Simulation summary

[r2SCAN+rVV10] melt-quenched amorphous Si0.61Sr0.2Al0.19Ox (remark: a learned potential made the glass): cv (harmonic, 100 K) = 0.256 kJ/(kg K), cv (harmonic, 150 K) = 0.382 kJ/(kg K), cv (harmonic, 200 K) = 0.485 kJ/(kg K), cv (harmonic, 250 K) = 0.570 kJ/(kg K), cv (harmonic, 300 K) = 0.641 kJ/(kg K), cv (harmonic, 400 K) = 0.745 kJ/(kg K)